Computed values

With r²SCAN, we obtain for Ta2OsIr2NiZn2 (C222) (at 10 GPa) a volume of 14 Å³ per atom.
Calculations on α-AgSbS2 (C2/c) (+2.4% biaxial strain in the (100) plane) with HSE06@PBE yield a calculated minimum direct energy gap of 2.322 eV. Measurements on unstrained AgSbS2 (miargyrite, C2/c) find a band gap of 1.7 eV.
Calculations on Pb4MgS5 (No. 166) with LDA (remark: doubtful: it includes the strain energy of another functional's geometry) yield a formation energy from the elements of -0.9 eV atom⁻¹.
With GW (G0W0 from r2SCAN), we obtain for Cd4Hg2S3Se3 (No. 156) (+1.6% biaxial strain in the (0001) plane, other dimensions held) a calculated minimum direct energy gap of 0.740 eV.